Calculations on Cd7CoCr22S40 [No. 8] with r²SCAN yield an E_form of -0.98 eV/atom.
With r²SCAN, we obtain for Sr3RuCu2 [No. 193] an E_form of 0.06 eV/atom.
With r²SCAN+rVV10, we obtain for La2Zn3P4 [No. 11] an E_form of -0.97 eV/atom.
With r²SCAN+rVV10, we obtain for CdGaAsO [Pca21] an E_form of -0.93 eV/atom.
Calculations on ScAlZrSe5 [No. 6] with r²SCAN+rVV10 yield an E_form of -1.50 eV/atom.
Calculations on GaAlTe2 [No. 36] with r²SCANh yield an E_form of -0.51 eV/atom.
With r²SCAN, we obtain for Mn2Ni3Ga [No. 164] an E_form of -0.19 eV/atom.
Calculations on Cs4Sb2I3Cl9 [No. 99] with HSEsol yield an E_form of -1.35 eV/atom.
Calculations on CaTiVCoCu [Imma] with r²SCAN yield an E_form of -0.16 eV/atom.
With r²SCAN+rVV10, we obtain for La2V5Sb3 [No. 160] an E_form of -0.68 eV/atom.
With r²SCAN+rVV10, we obtain for Zr8O10N2Se3 [No. 166] an E_form of -3.05 eV/atom.
Calculations on AuHf2O5 [No. 14] with r²SCAN+U yield an E_form of -2.88 eV/atom.
Calculations on Ba2Ag4O3 [No. 63] with r²SCAN yield an E_form of -1.32 eV/atom.
With r²SCAN, we obtain for V5O6 [No. 151] an E_form of -2.46 eV/atom.
With HSE06, we obtain for AuTiO3 [No. 65] an E_form of -1.78 eV/atom.
With HSE06, we obtain for TiTa3WB5O20 [No. 44] an E_form of -2.67 eV/atom.
With r²SCAN+rVV10, we obtain for BaIrO5 [No. 2] an E_form of -1.35 eV/atom.
With r²SCAN+U, we obtain for LiFeP2O7 [P21] an E_form of -2.39 eV/atom.
With r²SCAN, we obtain for Mg5B2 [R-3m] an E_form of -0.07 eV/atom.
Calculations on MnScN2 [P21/c] with r²SCAN yield an E_form of -1.37 eV/atom.
Calculations on Li2NbO3 [No. 71] with r²SCAN yield an E_form of -2.54 eV/atom.
Calculations on Cu2Zn3O4 [Pca21] with r²SCAN yield an E_form of -1.22 eV/atom.
Calculations on Fe4Ni5Sn9 [No. 65] with r²SCAN yield an E_form of -0.03 eV/atom.
With r²SCAN+rVV10, we obtain for AlTiNS2 [No. 8] an E_form of -1.51 eV/atom.